Calculated properties

Crystal & Space group & Method & Result \\
\hline
La$_{3}$Au$_{3}$As$_{2}$PH$_{3}$ & R3 & PBEsol & Hill shear modulus 49.50 GPa; aggregate Young's modulus Y (VRH) 125.7 GPa; highest Gamma-point phonon wavenumber of the calculated cell 1224 1/cm; energy relative to the composition-weighted average of LaAuAsH and LaAuPH in their P3m1 forms -2.226 meV/atom; Poisson's ratio (Voigt–Reuss–Hill average) 0.269; longitudinal sound velocity v$_{l}$ (polycrystalline) 4.105 km s⁻¹ \\
MgLuNO & P4/mmm & PBEsol & Hill shear modulus 130.1 GPa; aggregate Young's modulus Y (VRH) 309.7 GPa; elastic modulus C$_{11}$ 326.0 GPa; elastic modulus C$_{12}$ 64.69 GPa; elastic modulus C$_{13}$ 88.54 GPa; elastic modulus C$_{33}$ 370.9 GPa \\